An ordered monolayer of the amine C18H39N (R-NH2 → RNH2*, R = octadecyl) on bare (110)-oriented NiAl surface (3.46 molecules/nm², 2 per cell) was studied in rev-vdW-DF2 (remark: this kind of calculation missed its lab check; such tilts were far too large), where its tail tilt ⟨θ⟩ from the surface normal equals 52.5 deg. An ordered monolayer of the thiol C12H10S (R-SH → RS* + ½ H2, R = biphenyl-4-yl) on pristine Ni(111) (4.81 molecules/nm², 2 per cell) was studied in rev-vdW-DF2 (remark: this kind of calculation missed its lab check; such tilts were far too large), where its tail tilt ⟨θ⟩ from the surface normal equals 16 deg. An ordered monolayer of the amine C8H19N (R-NH2 → RNH2*, R = octyl) on bare tetragonal SrTiO3(001), SrO-ended (4.95 molecules per nm², 3 per cell) was studied in rev-vdW-DF2 (remark: this kind of calculation missed its lab check; such tilts were far too large), where its tail tilt ⟨θ⟩ from the surface normal equals 32.3 deg. An ordered monolayer of the carboxylic acid C13H23F3O2 (R-COOH → RCOO* + ½ H2, R = 12,12,12-trifluorododecyl) on pristine W(110) (4.04 molecules/nm², 2 per cell) was studied in rev-vdW-DF2 (remark: this kind of calculation missed its lab check; such tilts were far too large; a carboxylate has bent over, and binds through its carbon too), where its tail tilt ⟨θ⟩ from the surface normal equals 42 deg. Within rev-vdW-DF2, an ordered monolayer of the thiol C8H18S (R-SH → RS* + ½ H2, R = octyl) on bare CoSi2(111), ending in a Si-Co-Si trilayer (5.47 molecules/nm², 2 per cell) (remark: this kind of calculation missed its lab check; such tilts were far too large) is found to have a tail tilt ⟨θ⟩ from the surface normal of 3 deg. Within rev-vdW-DF2, an ordered monolayer of the carboxylic acid C8H8O2 (R-COOH → RCOO* + H*, R = benzyl, H* on a surface anion) on bare (101) surface of anatase TiO2 (5.17 molecules/nm², 2 per cell) (remark: this kind of calculation missed its lab check; such tilts were far too large) is found to have a tail tilt ⟨θ⟩ from the surface normal of 20.5 deg. Within rev-vdW-DF2, an ordered monolayer of the phosphonic acid C18H39O3P (R-PO(OH)2 → RPO3H* + ½ H2, R = octadecyl) on bare ZrN(100) (3.82 molecules per nm², 2 per cell) (remark: this kind of calculation missed its lab check; such tilts were far too large) is found to have a tail tilt ⟨θ⟩ from the surface normal of 49 deg. Within rev-vdW-DF2, an ordered monolayer of the thiol C6H6S (R-SH → RS* + ½ H2, R = phenyl) on pristine Nb(110) (4.34 molecules/nm², 2 per cell) (remark: this kind of calculation missed its lab check; such tilts were far too large) is found to have a tail tilt ⟨θ⟩ from the surface normal of 1.5 deg. Within rev-vdW-DF2, an ordered monolayer of the thiol C11H24OS (R-SH → RS* + ½ H2, R = 11-hydroxyundecyl) on pristine Ta(110) (3.72 molecules/nm², 2 per cell) (remark: this kind of calculation missed its lab check; such tilts were far too large) is found to have a tail tilt ⟨θ⟩ from the surface normal of 49.5 deg. An ordered monolayer of the amine C10H6F17N (R-NH2 → RNH2*, R = 1H,1H,2H,2H-perfluorodecyl) on clean hexagonal La2O3(0001) (3.74 molecules/nm², 2 per cell) was studied in rev-vdW-DF2 (remark: this kind of calculation missed its lab check; such tilts were far too large), where its tail tilt ⟨θ⟩ from the surface normal equals 27 deg.